First-principles data

interstitial C at the coincidence interface of Al3Sc(111) with N-terminated TiN(111), most stable interstitial site, one solute atom per 0.87 nm², matched at 1:4 surface cells, rotated by 0°, TiN strained by -3.4% and -3.4% by r2SCAN (remark: not checked against measurements; an idealized interface, with no sites tried inside the TiN) -> segregation energy from an interstitial site in bulk Al3Sc (negative if bound) -0.12 eV